Calculated properties

r2SCAN+rVV10 + harmonic transition-state theory on rescaled rev-vdW-DF2 geometries and vibrations predicts that outward diffusion of B at the Si/Ti-terminated C54-TiSi2(131) surface (axes a < b < c, 1.4 B atoms/nm², from its most stable site 2.15 to 4.3 Å deep to that up to 2.15 Å deep) (remark: not checked against measurements; the saddle leads to a state with a displaced host atom) has a log10 k (k in s⁻¹) at 200 °C of 7.0, a log10 k (k in s⁻¹) at 300 °C of 8.1 and a log10 k (k in s⁻¹) at 400 °C of 8.9.
rev-vdW-DF2 + harmonic transition-state theory gives inward H diffusion at Ru(10-10) (10.1 H atoms per nm² adsorbed (7 per cell), weakest-bound atom only, from its best site no deeper than 2.15 Å to the best site in the 2.15–4.3 Å depth range, remaining H left on the surface, over-the-barrier only) (remark: not checked against measurements; the saddle leads to a state with another adatom moved) a log10 k (k in s⁻¹) at 200 °C of 5.4, a log10 k (k in s⁻¹) at 300 °C of 6.7 and a log10 k (k in s⁻¹) at 400 °C of 7.7.